Calculated properties

[HSEsol] Zr3GeO8 in I-42m: computed width of the largest electronic gap close to E_F = 5.737 eV, computed HOMO-LUMO gap = 5.737 eV
[HSE12s] silver bismuth selenide Ag3BiSe4 in Pmn2_1: N(E) within ~0.4 eV of E_F = 0.205 states/eV per atom